Ni3Sn2Sb2 [C2/m]; PET-OMat-S (machine-learned potential); volume 18 Å³ per atom
orthorhombic Ge2 Pd1 Pt2 [Amm2, No. 38], at a pressure of 2.5 GPa; DFT-LDA; DOS within ~0.2 eV of EF 0.402 states/eV per atom
ZrSn2PtSe8, sheet; GGA-PBE; EA 5.5 eV
rhombohedral Ag1 Cu1 In1 [R3m, No. 160]; LAK; average band velocity magnitude at EF 11.20 10⁵ m/s